| Formula | Space group | Case | Theory | Work function [eV] |
|---|---|---|---|---|
| tetragonal Sc₃Ru₂Ni | P4/mmm | (110) facet, 9.0 Å thick film | DFT (r2SCAN) | 4.02 |